DFT results

According to harmonic transition-state theory on RPBE//rev-vdW-DF2, breakdown of RhCl(PF3)2* into RhCl(PF3)* and PF3* on an Rh(211) surface carrying a preadsorbed B layer of 11.2 atoms per nm² (surface cell area 1.78 nm²) (remark: the surface itself rearranges; may be too fast, as any rise to the separated fragments isn't counted) has a log10 of the reaction probability per collision from the gas (300 °C) of 0.0.
At the harmonic transition-state theory on RPBE//rev-vdW-DF2 level, the reaction Ir(C2H4)2(acac)* → Ir(C2H4)2* + acac* on Ir(111) precovered with 15.5 Zn per nm² (1.61 nm² cell, acac: acetylacetonate) (remark: the barrier may be far too high, as the path may not begin at the reactant's lowest pose; the saddle is mainly another motion than the bond's breaking; may be too fast, as any rise to the separated fragments isn't counted) shows a log10 of the reaction probability per collision from the gas (300 °C) of -25.6.
According to harmonic transition-state theory on r2SCAN+rVV10//rev-vdW-DF2, the reaction RuCp2* → Ru(Cp)* + (Cp)* on Ru(10-15) precovered with 11.8 H per nm² (1.69 nm² cell) (remark: the same calculation in rev-vdW-DF2 missed its lab check on clean surfaces' barriers; may be too fast, as any rise to the separated fragments isn't counted) has a log10 of the reaction probability per collision from the gas (300 °C, if the layer doesn't block it) of 0.0.
At the harmonic transition-state theory on rev-vdW-DF2 level, *HCHO → *HCO + *H on PF$_{3}$*-precovered Mo(110), 3.6 PF$_{3}$* nm⁻² (A = 1.12 nm²) (remark: this method missed its lab check on clean surfaces' barriers; any barrier to entering the layer is left out) shows a log10 of the reaction probability per collision from the gas (300 °C, if the layer doesn't block it) of 0.0.